Compound & Symmetry & Case & Theory & Remark & Result \\
\hline
Ag2GaBS4 & I-4 & (100) surface, 13.7 Å film & HISS & - & ionisation energy 6.68 eV \\
magnesium orthosilicate & Cmc2$_{1}$, No. 36 & Si-site Pd (PdSi), doped with 25% palladium & AK13 & - & calculated ε(lowest unoccupied) − ε(highest occupied) 1.606 eV \\
Ga2 O4 S1 Sb2 Se1 & I4mm, No. 107 & - & vdW-DF2 & doubtful: it includes the strain energy of another functional's geometry & ΔE$_{f}$ -1.05 eV atom⁻¹ \\
ordered AgBr$_{0.5}$I$_{0.5}$ & P6$_{3}$mc, No. 186 & ultrathin sheet, 2-layer-thick film & PBE0@PBE & - & calculated VBM–CBM gap 3.05 eV \\